trigonal MoNb2Se3Te3 (P3m1, trigonal) / SG4 (remark: doubtful: it includes the strain energy of another functional's geometry) / ΔEf -0.54 eV atom⁻¹
Mg2SnSe4 (I-42m) / GGA-PBEsol / ΔEf -0.79 eV atom⁻¹
tetragonal CeOF (P4/nmm, tetragonal) / SevenNet-l3i5 (machine-learned potential) / ΔEf -3.59 eV atom⁻¹
BaScAuTe3 (Cmcm) / PET-OMat-S+D3(BJ) (machine-learned potential) / ΔEf -1.13 eV atom⁻¹
cubic Ti6Al2C (Fm-3m, cubic) / GGA-PBEsol / ΔEf -0.43 eV atom⁻¹
tetragonal ZrAgSi2 (P4/nmm, tetragonal) / OFR2 / ΔEf -0.36 eV atom⁻¹
trigonal Hf4ZrSe8Te2 (P3m1, trigonal) / DFT-LDA (remark: doubtful: it includes the strain energy of another functional's geometry) / ΔEf -1.21 eV atom⁻¹
hexagonal CaZnPH (P6_3mc, hexagonal) / GGA-PBEsol / ΔEf -0.73 eV atom⁻¹
trigonal PtCu5Al4 (P3m1, trigonal) / MACE-MPA-0 (machine-learned potential) / ΔEf -0.07 eV atom⁻¹
tetragonal Ti3Rh4Ni (P4/mmm, tetragonal) / r²SCAN / ΔEf -0.69 eV atom⁻¹
tetragonal PtCoGeSi (P4mm, tetragonal) / GGA-PBEsol / ΔEf -0.37 eV atom⁻¹
TaW2Mo3 (I4/mmm) / optB88-vdW (remark: doubtful: it includes the strain energy of another functional's geometry) / ΔEf -0.09 eV atom⁻¹
tetragonal In4N2AsSb (P-4m2, tetragonal) / GGA-PBEsol / ΔEf 0.17 eV atom⁻¹
orthorhombic AgCuS (Pnma, orthorhombic) / MACE-MPA-0 (machine-learned potential) (remark: doubtful: it relaxed to a cell whose proportions differ from the given one's by over 8%) / ΔEf -0.12 eV atom⁻¹
rhombohedral W2PtAl3 (R-3m, rhombohedral) / HSE / ΔEf -0.35 eV atom⁻¹
Mg2IrZnO6 (R3) / MACE-MPA-0 (machine-learned potential) / ΔEf -1.73 eV atom⁻¹